Simulation summary

At the RPBE on rescaled rev-vdW-DF2 geometries level, one iridium atom incorporated on the nickel sublattice of NiSi at 5.0 Å below the Ni/Si-terminated (010) face (lattice parameters b < a < c) (remark: the same calculation in rev-vdW-DF2 missed its lab check on pure metals) shows a reaction energy for substituting Ir for Ni, consuming solid Ir and forming ferromagnetic solid Ni of -0.41 eV. According to DD-PBE0 on HSE06 geometries, the carbon–beryllium complex (C<sub>O</sub>–Be<sub>Ga</sub>) in beta-gallia (charge 0, spin 1/2, on the Ga site with 4 O at a mean 1.84 Å and the O site with 3 Ga at a mean 1.87 Å, about C1 symmetry, nucleus: Ga with 3 O at 1.83 to 1.89 Å and 1 C at 1.96 Å, 1.96 Å from the atom with the most spin) (remark: this charge is never the stable one) has a C<sub>Q</sub>(⁶⁹Ga) of -40.8 MHz and a net spin within the atom's Voronoi cell of 0.017 electrons. According to RPBE//rev-vdW-DF2, the splitting of surface-bound N<sub>2</sub>H<sub>4</sub> into 2 surface-bound NH<sub>2</sub> fragments on the (0001) face of ruthenium already carrying 2.9 CH<sub>2</sub>CHCH<sub>2</sub> per square nanometer (lateral cell area: 1.02 nm²) has a forward activation barrier from the adsorbed reactant of 0.49 eV, a reverse E<sub>a</sub> relative to isolated adsorbed products of 2.22 eV and a change in transition-state energy from the clean surface, with both energies relative to the gas of 0.98 eV. At the DD-r2SCAN level, Au on Ti's site in tetragonal SrTiO3 (I4/mcm) (net spin 1 μB at charge 0 and 0 μB at charge -1) (remark: one charge is never the lowest (negative U); depends on the cell's size; may include a distortion of the host itself; such values missed their lab check) shows a reorganization energy in charge state 0, from the optimized geometry of charge state -1 of 1.20 eV, an electron–phonon coupling strength (Huang–Rhys factor) in charge state 0, from the geometry of charge state -1 of 46, an energy of the effective phonon mode at charge 0, 1D configuration coordinate for the 0/-1 transition of 21 meV, a reorganization energy in charge state -1, from the optimized geometry of charge state 0 of 1.25 eV, an electron–phonon coupling strength (Huang–Rhys factor) in charge state -1, from the geometry of charge state 0 of 48 and an energy of the effective phonon mode at charge -1, 1D configuration coordinate for the 0/-1 transition of 21 meV. At the level of a collision-limit estimate on CCSD(T)//PBE0-D3(BJ), the gas-phase reaction Hf(NMe2)3(OAc) → Hf(NMe2)3 + OAc (remark: not checked against measurements; the program warned about an electronic state) shows a log10 of an upper bound on the high-pressure rate constant in s⁻¹ at 200 °C of -43.9, a log10 of an upper bound on the high-pressure rate constant in s⁻¹ at 300 °C of -32.8 and a log10 of an upper bound on the high-pressure rate constant in s⁻¹ at 400 °C of -25.0. At the r2SCAN with HSE06 band edges level, magnesium-site tin (Sn<sub>Mg</sub>) in MgZn<sub>3</sub>Se<sub>4</sub> (P-43m, cubic) (ordered structure, atoms exchanged with the bulk elements) (remark: not checked against measurements) shows a midgap formation energy of 3.08 eV and a q minimizing the formation energy E<sub>f</sub>(q) at E<sub>F</sub> = E<sub>g</sub>/2 above the VBM of 2 e. According to r2SCAN, the arsenic interstitial (As<sub>i</sub>) in cubic scandium(III) oxide (Ia-3, cubic) (in the lowest-energy configuration along its migration path) (remark: not checked against measurements) has a P<sub>min</sub> (q = -1, E<sub>F</sub> at VBM), lowest principal value of the elastic dipole tensor P<sub>ij</sub> (P > 0 for expansion) of 16.6 eV, an elastic dipole tensor, middle principal component, q = -1, E<sub>F</sub> at VBM, positive if the defect expands the lattice of 19.7 eV and a largest elastic dipole eigenvalue at charge -1, Fermi energy at the valence-band maximum (positive if the lattice expands) of 32.9 eV. According to rev-vdW-DF2, the reaction HCOOH* + F* → HCOO* + HF* on Mo(321) precovered with 10.8 F per nm² (1.11 nm² cell) has an O-H bond length in the transition state (breaking bond) of 1.15 angstrom, a forming H-F bond distance at the TS of 1.25 angstrom, an imaginary frequency of the transition state (magnitude, rigid slab) of 386 cm^-1, a net Bader charge on the adsorbate in the activated complex of -1.04 e and a ZPE correction to the forward barrier of -0.14 eV. At the r2SCAN level, a Ga atom (bonded to 4 O; 3.70 Å from the defect) at interstitial H (charge -1; as a hydroxyl; nearest metals Ga at 2.4 Å, Zn at 2.5 Å, Zn at 3.1 Å, Ga at 3.1 Å and Zn at 3.2 Å) in amorphous Ga-Zn oxide (Ga:Zn = 2:1) (remark: such values missed their lab check; a learned potential made the glass; it may ionize in a larger cell; metals trap two of the electrons; the sign means little, as η is near 1) shows a C_Q(⁷¹Ga) of -22.5 MHz and an electric field gradient asymmetry parameter of 0.99. According to DD-RSH-CAM, aluminum-site palladium (Pd<sub>Al</sub>) in Al<sub>8</sub>SbAs<sub>7</sub> (F-43m, cubic) (ordered alloy, 16e site, first shell of 3 As and 1 Sb atoms, mean neighbour distance 2.49 Å) (remark: a lower state may be missing) has a ZPL energy for hole capture by the -1 charge state of 0.96 eV, a structural relaxation energy after a defect of charge -1 captures a hole of 0.21 eV, a mean phonon energy of the q → q + 1 hole-capture transition with q = -1 of 27 meV, a Huang–Rhys factor (lower bound) for hole capture in the -1 charge state of 7.8, a classical barrier ΔE<sub>b</sub> for non-radiative hole capture in the -1 charge state of 0.69 eV and a PL band maximum ħω_max for radiative capture of a VBM hole in charge state -1 of 0.76 eV. According to RPBE on rescaled r2SCAN geometries, the argon interstitial (Ar<sub>i</sub>) in dinickel silicide (Pnma, orthorhombic) (minimum-energy configuration, Ar dissolved from the elemental gas) (remark: not checked against measurements; the whole cell distorts with the interstitial, so it may depend much on the cell's size; the small cell strains the interstitial, raising its energy) has an E<sub>sol</sub> (no ZPE) of 10.61 eV and a dissolution energy with r2SCAN zero-point correction of 10.65 eV. At the ωB97M-V/C-PCM//B3LYP-D4 level, H<sub>3</sub>O⁺-promoted acid hydrolysis of the Si-Cl bond of the halogen-etched Si model cluster Si(SiH<sub>3</sub>)<sub>3</sub>-Cl in water (extra explicit waters: 2, etchant: 1 M, mechanism: associative) (remark: this method missed its lab check; the change with temperature is unreliable; rough, as its top isn't a saddle; probably too high, as the hydronium must stay beside the bond) shows a log10 of the reaction rate per bond in 1/s from the Eyring equation at 80 °C with 1 M etchant of -2.6 and a log10 of the reaction rate per bond in 1/s from the Eyring equation at 160 °C with 1 M etchant of -1.3. According to PBEsol ΔSCF on r2SCAN geometries, the vacancy–calcium complex (V<sub>O</sub>–Ca<sub>Al</sub>) in corundum (aluminium oxide) (charge +1, atom: Al with 5 O at 1.74 to 1.96 Å, 2.1 Å from the defect) (remark: such values missed their lab check, which had only other elements) has an Al 2p core-level shift relative to the perfect crystal of 0.76 eV. According to PBEsol ΔSCF on HSE06 geometries, an As atom (bonded to 1 H at 1.52 Å, 1 Ga at 2.45 Å and 2 In at 2.60 to 2.61 Å; bonded to the added H; 9.4 Å into the In0.5Ga0.5As from the other interface) at As on Ga's site with added H (charge +1; 8.8 Å into the In0.5Ga0.5As from the interface) in a stack of As-terminated In<sub>0.5</sub>Ga<sub>0.5</sub>As(001) capped with Al<sub>2</sub>O<sub>3</sub> (remark: atoms' shifts narrowly missed their lab check; one small model of the interface; the alloy is an ordered stand-in) has an As 3d CLS vs. the mean BE in the defect-free In<sub>0.5</sub>Ga<sub>0.5</sub>As interior of 0.04 eV, an As 3d binding energy shift due to initial-state effects, relative to the line averaged over the In<sub>0.5</sub>Ga<sub>0.5</sub>As interior before the defect is introduced of -0.07 eV and a ΔE<sub>B</sub>(As 3d), final-state component, referred to the average line inside the In<sub>0.5</sub>Ga<sub>0.5</sub>As in the defect-free structure of 0.11 eV. At the r2SCAN level, a near-interface Si dangling-bond defect backed by one Si and two O in SiO<sub>2</sub> on Si(111) (1.4 Å into the amorphous SiO2 from interface 1, total charge 0, reaction: Si-H + H′2 → Si-H′ + HH′) (remark: one path at one site in one model; the same calculation in HSE06 missed its lab check) shows a forward activation energy of 2.03 eV, a reverse barrier of 2.03 eV and a reaction energy (negative = exothermic) of 0.00 eV. According to r2SCAN, an excess oxygen atom in a-Ni<sub>60</sub>Nb<sub>40</sub> (single model, ground-state site, Nb neighbours (2.07, 2.07, 2.10, 2.27, 2.45 Å), ZPE not included) (remark: not checked against measurements; a learned potential made the glass) has a dissolution energy per atom from gaseous triplet O<sub>2</sub> at the most stable site of -3.68 eV. At the r2SCAN ΔSCF on HSE06+D3(BJ) geometries level, an O atom (bonded to 3 Hf at 2.02 to 2.21 Å; 2.2 Å from the defect's centre; 4.1 Å into the amorphous HfO2 from the interface) at an O vacancy (charge +2; 3.1 Å into the amorphous HfO2 from the interface) in a stack of amorphous HfO<sub>2</sub>/monolayer MoS<sub>2</sub> stack (remark: atoms' shifts narrowly missed their lab check; one small model of the interface) shows an E<sub>B</sub>(O 1s, with defect) − E<sub>B</sub>(O 1s, same atom without defect) of 0.87 eV. According to binary-encounter-Bethe (BEB) theory on G0W0 levels//ωB97X-D3(BJ), gaseous InF2Br (name: bromodifluoroindium) (remark: this method missed its lab check) has a σ<sub>max</sub> (total electron-impact ionization) of 9.83 Å². At the RPBE on r2SCAN+rVV10 geometries level, a short-circuited Pt(111)/Hf<sub>0.5</sub>Zr<sub>0.5</sub>O<sub>2</sub>(111)/Pt(111) capacitor with the film in the ferroelectric Pca2_1 phase (6 cation planes thick, ordered alloy, fcc Pt strained to fit the film, abrupt single-domain model, polarization counted from cubic fluorite, with 1/2 O removed for each outermost cation at its top interface, polarized away from the top interface) (remark: not checked against measurements; an electrode reconstructed in the reference capacitor) shows a Δ(E<sub>CBM</sub> − E<sub>F</sub>) at the top interface relative to the stoichiometric termination of -0.26 eV. At the TASK level, C on Si's site near the interface of SiO2 on 4H-SiC(1-100) (1.3 Å into the 4H-SiC from interface 2, at a site bonded to 3 C + 1 O) (remark: one site in one model; one charge is only metastable; includes a wider rearrangement of the stack; its rebonding leaves an atom further out short of a bond; the same calculation in HSE06 missed its lab check) shows a position of the +2/+1 charge transition level relative to the valence-band maximum of 4H-SiC of -2.11 eV. At the LAK on r2SCAN geometries level, an O atom (bonded to 2 In and 1 Ga; 3.21 Å from the defect) at an O vacancy holding one H (charge -1; as H on metal; the missing O was bonded to 2 In and 1 Ga; nearest metals In at 1.8 Å, In at 1.8 Å, Ga at 2.1 Å, In at 3.1 Å and Ga at 3.2 Å) in amorphous oxide with a metal composition of In:Ga:Zn = 4:2:3 (remark: such values missed their lab check; a learned potential made the glass; it may ionize in a larger cell; metals trap two of the electrons, and in HSE06 such forms are almost never as stable as charge +1) shows a NQCC C_Q for ¹⁷O of 1.82 MHz. According to r2SCAN+rVV10, a single Ir adatom on Cu_1ML/Ir(111) (pseudomorphic) (remark: it's partly embedded in the top layer; the added element's arrangement is assumed) has a perpendicular height over the clean surface's highest atom, in the most favorable site of 0.28 angstrom and an adatom spin moment magnitude (Hirshfeld) at the preferred adsorption site of 0.00 μ_B. According to PBEsol, CuZn (Pm-3m) (in tension along [100], other stresses relaxed) (remark: the same calculation in r2SCAN missed its lab check; so low a stress is rough, and there may be a later peak) has an ideal strength in tension (first peak of the true stress vs. strain curve) of 0.56 GPa. According to r2SCAN+rVV10, the band of the O-H stretch of hydrogen-bonded OH bonded to two Hf (the higher in wavenumber of 2 such; one mode per cell) at the reacting site before the step O-H* + O-HfCl3* → (O)2HfCl2* + HCl (earlier: HfCl4 binds at O-H and loses Cl as HCl; one surface proton had also moved) on hydroxylated m-HfO<sub>2</sub>(001) with 7.6 bridging OH/nm² (A<sub>cell</sub> = 1.1 nm²) (remark: such values missed their lab check in r2SCAN+rVV10) has a ν̃_harm of 3553 cm^-1 and a harmonic frequency of the deuterated isotopologue (D replacing H) of 2585 cm^-1. According to binary-encounter-Bethe (BEB) theory on G0W0 levels//ωB97X-D3(BJ), gaseous Zn(dmae)2 (name: bis(2-dimethylaminoethoxo)zinc) (remark: not checked against measurements) has a total ionization cross section at an incident electron energy of 10 eV of 0.564 Å², a total ionization cross section at an incident electron energy of 12 eV of 1.79 Å², a total ionization cross section at an incident electron energy of 15 eV of 4.51 Å², a total ionization cross section at an incident electron energy of 20 eV of 10.9 Å², a total ionization cross section at an incident electron energy of 30 eV of 20.9 Å² and a total ionization cross section at an incident electron energy of 50 eV of 30.3 Å². At the rev-vdW-DF2 with HSE06 band edges level, antimony-site bromine (Br<sub>Sb</sub>) in gallium(III) antimonide (atoms exchanged with reservoirs of the pure elements) (remark: an unsure finite-size correction; not checked against measurements) shows a midgap formation energy of 0.91 eV and a q minimizing the formation energy E<sub>f</sub>(q) at E<sub>F</sub> = E<sub>g</sub>/2 above the VBM of 1 e. At the r2SCAN level, cleavage along the (001) plane of nickel monogermanide (Pnma, orthorhombic) (MnP structure, setting with c > a > b, interlayer spacing 1.00 Å at the cut, Ge termination on both surfaces) shows a traction at a rigid opening displacement of 0.15 Å of 13.1 GPa, a traction at a rigid opening displacement of 0.3 Å of 19.9 GPa, a traction at a rigid opening displacement of 0.45 Å of 22.3 GPa, a traction at a rigid opening displacement of 0.6 Å of 22.9 GPa, a traction at a rigid opening displacement of 0.8 Å of 21.1 GPa and a traction at a rigid opening displacement of 1.05 Å of 17.4 GPa. At the LDA level, wurtzite GaN with Lu on 33.3% of the cation sites ((0001) film at -3% biaxial strain, one quasi-random Ga32Lu16N48 cell, uniform polarization reversal through the layered hexagonal structure) (remark: the same calculation in r2SCAN+rVV10 missed its lab check; real films switch at far lower fields) shows an ideal coercive field from the steepest point of the switching energy profile, forward of 45.3 MV/cm and an E<sub>c</sub> (intrinsic, max. path slope, backward) of 49.3 MV/cm. According to HSE06, Cd_B–V_N complex in free-standing monolayer h-BN (remark: depends on the cell's size; not checked against measurements) has a binding energy E<sub>b</sub> (positive means attraction) for neutral pair from neutral constituents of 7.08 eV. According to HISS, V_O defect in the interface region of HfO<sub>2</sub> on GaAs(110) (4.2 Å into the amorphous HfO2 from interface 1, the upper (110) face of GaAs against HfO2, at a site bonded to 4 Hf, Fermi level at the VBM of GaAs, against O2 molecules) (remark: one site in one model; not converged with the cell's size; not checked against measurements) has a formation energy of the +1 charge state of 6.33 eV. According to r2SCAN on HSE06 geometries, the hydrogen–aluminum complex (H<sub>i</sub>–Al<sub>Ti</sub>) in rutile titanium(IV) oxide (P4<sub>2</sub>/mnm, tetragonal) (charge -1, spin 1/2, about C1 symmetry, nucleus: O with 3 Ti at 1.87 to 2.03 Å, 2.03 Å from the atom with the most spin, the lower in isotropic coupling's size of 2 such) has a net spin within the atom's Voronoi cell of 0.010 electrons. At the RPBE//r2SCAN+rVV10 level, the removal of one surface atom as SiO(g) on Si<sub>0.5</sub>Ge<sub>0.5</sub>(100)-(2×1):H surface (one H on each dimer atom) with 13.1 O per nm² then adsorbed (A = 1.23 nm² per surface cell) (remark: not checked against measurements; a rebuilt layer, which a real surface needn't reach; an upper bound; one random arrangement of the alloy) shows a removal energy of the most easily removed site found, with surface species providing any ligands of 3.29 eV.